First-principles data

We ran RPBE//r²SCAN+rVV10 on the etch step (*N)3SiF + HF(g) + NH3(g) → (*N)2SiF2 + *NH + NH3(g) (HF breaking the Si-N back bond, with NH3 as the proton's relay) on a-Si3N4 (4.3 F nm⁻², 4.3 NH nm⁻²) (Si center, neighbors before reaction F (1.58 Å), N (1.73 Å), N (1.77 Å) and N (1.80 Å), scission of the 1.80 Å bond, 1.16 nm² cell) (remark: not checked against measurements; one patch of a glass that a learned potential made; one site of one small amorphous model; the surface is metastable, as it has a lower form) and found that its co-adsorption energy of both molecules before reaction (negative if bound) is -0.74 eV.
We ran rev-vdW-DF2//r²SCAN+rVV10 on the etch step (*O)2SiF2 + HF(g) + NH3(g) → (*O)SiF3 + *OH + NH3(g) (HF breaking the Si-O back bond, with NH3 as the proton's relay; once the site has reacted with 1 HF) on α-cristobalite SiO2 (101) slab, NH2 coverage 4.9 nm⁻² (lateral cell size: 1.63 nm²) (remark: not checked against measurements; the surface is metastable, as it has a lower form) and found that its co-adsorption energy of both molecules before reaction (negative if bound) is -1.19 eV and its reaction energy (from the separated reactants to the separated products, at the best site found) is -0.44 eV.
We ran HSE06-D3(BJ)//r²SCAN+rVV10 on the etch step *Al + *OH + HF(g) + NH3(g) → *Al-F + H2O(g) + NH3(g) (HF turning OH into H2O, with NH3 as the proton's relay) on slab of AlN(10-10) with one OH adsorbed at each top-layer Al site and one H at each top-layer N site (lateral cell size: 0.93 nm²) (remark: not checked against measurements; the surface is metastable, as it has a lower form) and found that its co-adsorption energy of both molecules before reaction (negative if bound) is -1.27 eV, its reaction energy (from the separated reactants to the separated products) is -0.38 eV, its reaction energy (from the separated reactants to the adsorbed products, before desorption) is -1.38 eV and its desorption energy of both gaseous products is 1.00 eV.